First-principles data

crystal  symmetry  system  theory  remark  result  observed
CsO4Br  I41/amd, #141  (001)-oriented surface, 18.5 Å thick  PBEsol  -  calculated band gap 3.35 eV  -
Mg2CdZnTe4  Cm, #8  neutral cadmium on the zinc site (Cd_Zn), calculated in a cell of 32 atoms  PBEsol  -  calculated widest gap near the Fermi level 1.321 eV; calculated gap between filled and empty levels 1.321 eV  -
CsSnGaF6  P1, #1  neutral hydrogen interstitial (H_i), 27-atom supercell, referenced to the pure elements  SevenNet-l3i5 (machine-learned potential)  -  formation energy 1.16 eV  -
Hf2NbMn8Al  P3m1, #156  hafnium-site scandium (Sc_Hf) (next to 3 Al, 12 Mn and 1 Nb), substitution level 1/6  PBEsol  doubtful  net spin moment of the cell 2.367 μB  -
ordered Mg0.5Cd0.5Te  Pmc21, #26  tellurium-site selenium (Se_Te) (site 1 of 2), x_Se = 12.5%  HSE06  -  lattice constant a 4.570 Å; lattice constant b 7.895 Å; lattice constant c 7.456 Å; mean distance from the doped site to its 4 nearest neighbours 2.668 Å; change in volume per atom -2.715 %  -
Ti3Ir2Ge3  P-62m  Ga substituting for Ge, 1 in 9  PBEsol  -  substitution energy 0.13 eV  -
EuFe2Si2  I4/mmm, #139  iron-site ruthenium (Ru_Fe), substitution level 1/10  HSE06  doubtful: it includes the strain energy of another functional's geometry  substitution energy -2.00 eV  -
Fe7NiB4  Amm2, #38  neutral boron vacancy defect (Vac_B), calculated in a cell of 36 atoms  r2SCAN  -  mean outward shift of the defect site's first shell of neighbours -0.015 Å; largest shift of a host atom 0.087 Å  -
NpNi2Si2  I4/mmm, #139  neutral silicon vacancy defect (Vac_Si), calculated in a cell of 40 atoms  PBEsol  -  mean outward shift of the defect site's first shell of neighbours -0.070 Å; largest shift of a host atom 0.111 Å  -
Ti8AlC4  C2/m  neutral H interstitial, 26-atom cell  r2SCAN  -  density of states within about 0.4 eV of the Fermi level 0.520 states/eV per atom  -
ZnS  Cm, #8  zinc-site cobalt (Co_Zn) (site 2 of 5), substitution level 1/15  MS0  -  net spin moment of the cell 3 μB; largest spin moment on one atom 2.532 μB  -
Ta2TiSi3C6  P3m1, #156  carbon-site boron (B_C) (site 5 of 6), substitution level 1/18  BEEF-vdW  -  density of states within about 0.4 eV of the Fermi level 0.311 states/eV per atom  -
ordered Zr0.25Ti0.75V2  P3m1, #156  vanadium-site chromium (Cr_V) (site 1 of 4), substitution level 1/24  MACE-MPA-0 (machine-learned potential)  -  substitution energy -0.19 eV  -
ZnSnAsSb  Cc, #9  -  PBEsol  -  calculated gap between filled and empty levels 0.000 eV  -
Cs2Rb2Ag3AuS2Se2  P1, #1  -  r2SCAN  -  calculated band gap 2.05 eV  -
4H-Ag  P63/mmc, #194  (11-20)-oriented surface, 5.7 Å thick  r2SCAN  -  surface energy 1.10 J/m²  Ag (Fm-3m): mean surface energy = 1.14 J/m² (crystal-vapour)